crystal; space group; functional; result
orthorhombic Co1 Cu2 Gd1 O7 Ra2; Pmmm; r2SCAN+U; "principal component of the electric field gradient at the copper site -7.48 ×10²¹ V/m²; Cu quadrupolar asymmetry parameter ηQ 0.03; Cu NQCC (absolute value) 39.8 MHz; highest zero-field quadrupole resonance frequency of the Cu nuclei 19.9 MHz; principal component of the electric field gradient at the cobalt site -12.2 ×10²¹ V/m²; Co quadrupolar asymmetry parameter ηQ 0.52"
orthorhombic Al4 Ni1 Sc1; Pmma; r²SCAN; "principal component of the electric field gradient at the scandium site 2.65 ×10²¹ V/m²; Sc quadrupolar asymmetry parameter ηQ 0.52; Sc NQCC (absolute value) 14.1 MHz; highest zero-field quadrupole resonance frequency of the Sc nuclei 2.93 MHz; principal component of the electric field gradient at the nickel site 2.01 ×10²¹ V/m²; Ni quadrupolar asymmetry parameter ηQ 0.48"
orthorhombic Co2 Y2 Zn1; Immm; r²SCAN; "principal component of the electric field gradient at the yttrium site 7.19 ×10²¹ V/m²; Y quadrupolar asymmetry parameter ηQ 0.71; principal component of the electric field gradient at the cobalt site -3.43 ×10²¹ V/m²; Co quadrupolar asymmetry parameter ηQ 0.65; Co NQCC (absolute value) 34.9 MHz; highest zero-field quadrupole resonance frequency of the Co nuclei 7.14 MHz"
tetragonal Gd1 Sb1 Se1; P4/nmm; r2SCAN+rVV10; "principal component of the electric field gradient at the gadolinium site -1.63 ×10²¹ V/m²; Gd quadrupolar asymmetry parameter ηQ 0.04; Gd NQCC (absolute value) 50.2 MHz; highest zero-field quadrupole resonance frequency of the Gd nuclei 25.1 MHz; principal component of the electric field gradient at the antimony site -40.3 ×10²¹ V/m²; Sb quadrupolar asymmetry parameter ηQ 0.00"